DFT results

DFT (PBEsol) predicts that Sc₅SiSe₄ (I4/m) has a bulk elastic modulus of 87 GPa.
DFT (r2SCAN) predicts that Br_O (1-fold site) in V₂TiBaO₈ (P3̄m1) (1 in 24) has a unit-cell edge length a of 5.541 angstrom, a c-axis lattice parameter of 7.172 angstrom, an avg. dopant–NN distance of 2.384 angstrom and a ΔV/V (per-atom volumes) of 2.107 %.
SCAN0 predicts that Se_S⁰ (site 1 of 3) in Al₂Zn₃S₅Se (R3) (33-atom cell) has a theoretical maximum bandgap in the neighbourhood of the Fermi energy of 4.482 eV and a theoretical energy gap between occupied and unoccupied states of 4.482 eV.
PET-OMat-S+D3(BJ) (machine-learned potential) predicts that Ga_Al⁰ (site 4 of 4) in Al₄Ga₄AsSb₇ (P1) (32-atom cell, from the pure elements) has a formation energy of 0.0 eV.
DFT (LDA) gives the (100) surface plane of ordered Hf₀.₅Zr₀.₅N (Pmmn) (14.1 Å film) (remark: doubtful: it includes the strain energy of another functional's geometry) a surface energy per unit area of 2.9 J/m^2.
DFT (PBEsol) gives the (110) surface plane of TaN (I4₁md) (13.3 Å film) a surface energy per unit area of 3.3 J/m^2.
DFT (PBEsol) gives Cr_Bi in rhombohedral double perovskite TaBiBa₂O₆ (1 in 4) a total spin moment m_s of the cell of 3 μB and a maximum spin magnetic moment on a single atom of 2.574 μB.
r2SCAN+rVV10 gives Sb_Pb in MnPbMg₂O₆ (R3) (1 in 4) a total spin moment m_s of the cell of 13 μB and a maximum spin magnetic moment on a single atom of 2.916 μB.
SCAN predicts that Ba2Sn2S3O3 (Fmmm) has a theoretical band gap of 0.0 eV.
r2SCAN+D3(BJ) gives ordered Sb₂S₀.₅Te₂.₅ (C2/m) a ΔE_f of -0.2 eV per atom.
hybrid DFT (HSE06) predicts that the (010) surface plane of CuPtLa₂Ge₄ (Amm2) (8.7 Å film) has a density of electronic states g(E) within roughly 0.2 eV on either side of the Fermi level of 0.365 states/eV per atom.
PET-MAD-S 1.6+D3(BJ) (machine-learned potential) gives VAg₂KO₄ (I4̄2m) (remark: doubtful: it relaxed to a cell whose proportions differ from the given one's by over 8%) a lowest q = 0 optical phonon frequency ν_opt (minus sign if imaginary) of -28.32 1/cm.
hybrid DFT (HSE06) gives the (111) surface plane of ReTl₂Cl₆ (Fm3̄m) (11.2 Å film) (remark: not the ground state) a mean NN distance of 2.577 angstrom, a distance between the top and bottom atomic planes of the slab of 8.542 angstrom and a separation of the closest pair of atoms of 2.345 angstrom.
DFT (PBEsol) predicts that Vac_Cu⁰ (site 2 of 3) in Sn₃AlCu₄La₂ (P4̄m2) (30-atom cell) has a density of electronic states g(E) within roughly 0.4 eV on either side of the Fermi level of 0.439 states/eV per atom.
SevenNet-l3i5 (machine-learned potential) predicts that the (100) surface plane of Ga₂InAs₂Sb (I4̄m2) (4.2 Å film) has a surface energy per unit area of 0.4 J/m^2.
DFT (PBEsol) predicts that the (010) surface of V3W2Mo3 (Immm) (6.5 Å film) has a density of electronic states g(E) within roughly 0.2 eV on either side of the Fermi level of 1.154 states/eV per atom.